Computed values

Q: What does PET-OMat-S (machine-learned potential) give for KRhF6 (space group R-3) (at 10 GPa)?
A: The volume is 12.0 Å³ per atom.